Calculations on the recoil ejection of Hf from the surface of hydroxylated monoclinic HfO2(001), with 7.6 bridging OH per nm², then modified (OH replaced by F: 5.7 per nm²) (outward normal recoil of Hf (4 Hf-O, 2 Hf-F surface bonds, depth 1.16 Å below the top atom), cell area 1.06 nm², 0 K) with r²SCAN+rVV10 on r²SCAN geometries (remark: not checked against measurements) yield a frozen-atom removal energy (to take neutral Hf far away with every atom frozen) of 25.73 eV.